FePtNi<sub>2</sub> (Pmmm, orthorhombic), +0.8% biaxial strain in the (001) plane; GGA-PBEsol; total magnetic moment per atom: 1.08 μB per atom
Ti<sub>2</sub>CrN<sub>3</sub> (P-3m1, trigonal); SCAN; total magnetic moment per atom: 0.43 μB per atom